We ran r2SCAN+rVV10 on RbPbSbBr₆ [P312, #149] and found that its calculated minimum direct band gap with spin-orbit coupling is 2.62 eV. We ran r2SCAN meta-GGA on MoCr2B4 [Immm] and found that its reflectance at 450 nm is 47 %, its reflectance at 550 nm is 55 %, its reflectance at 633 nm is 60 % and its reflectance at 650 nm is 61 %.